InGa2AlAs4 [Pmm2], +1.6% biaxial strain in the (001) plane, other dimensions held
functional: DFT-HSE06
calculated smallest direct gap: 1.052 eV
energy relative to the unstrained cell: 5.839 meV/atom
mean in-plane stress, positive in tension: 2.329 GPa

H8N2IBr [P4mm]
functional: rVV10
volume: 12.5 Å³ per atom